Computed values

We ran r²SCAN ΔSCF on an added Y atom (bonded to 7 O at 2.14 to 2.48 Å; 2.9 Å into the monoclinic ZrO2(010) from the electrode's outer plane) at Y on Zr's site (2.9 Å into the monoclinic ZrO2(010) from the electrode's outer plane) in a stack of monoclinic ZrO2(010) slab contacted on both sides by TiN(001), with a surplus of 5.5 O atoms nm⁻² (remark: atoms' shifts narrowly missed their lab check; one small model of the interface; the oxide's binding energies are probably too high) and found that its Y 3d binding energy relative to gas-phase YF3 (solid referenced to the Fermi level, gas to the vacuum level) is -8.76 eV.